Simulation summary

W3Mo2 in Fmmm, (010) surface, 6.7 Å film by vdW-DF2 -> calculated band-gap energy 0.00 eV
Al2InN3 in Cm, neutral In vacancy defect (VIn) (site 1 of 2), 36-atom cell, from the pure elements by SevenNet-0 (machine-learned potential) -> energy of formation 5.45 eV
TiNbMo2 in Imm2, (010) surface, 6.6 Å film by PBE -> average DOS within approximately ±0.2 eV of the Fermi level 1.318 states/eV per atom
nantokite (ClCu), (1 1 0) facet, 9.4 Å film by PBE -> E_vac − E_VBM 5.43 eV
Fe2RuCo3Ni6 in Cm by AM05 -> average DOS within approximately ±0.4 eV of the Fermi level 1.429 states/eV per atom, spin polarization near E_F -29.65 %, largest atomic spin magnetic moment 1.964 Bohr magnetons
NaS in P31m by PBEsol -> calculated largest E_g near the Fermi energy 0.754 eV, calculated E_gap (HOMO-LUMO) 0.754 eV
Hf2N8Sn3Zr in P1, neutral Zr antisite on the Sn site (ZrSn) (site 2 of 3), 28-atom cell, from the pure elements by MACE-MPA-0 (machine-learned potential) -> energy of formation -3.74 eV
Ce2Ir9La in R3m by SCAN (remark: doubtful: it includes the strain energy of another functional's geometry) -> heat of formation -0.65 eV atom⁻¹
(0001)-oriented Sn surface in P6_3/mmc, 3.8 Å film, hydrogen-capped by PBE -> slab thickness between the outermost non-H nuclei 0.832 Å, d_min (non-H atoms only) 2.838 Å
PbSiSn2 in P2_1/m, Ga on the Pb site (GaPb), 1 in 8 by r²SCAN -> substitution energy E_sub -0.39 eV
HOY in P4/nmm by MACE-MPA-0 (machine-learned potential) -> heat of formation -2.39 eV atom⁻¹
AuZn in P6_3/mmc by PBEsol -> a-axis lattice constant 3.930 Å, lattice parameter c 5.380 Å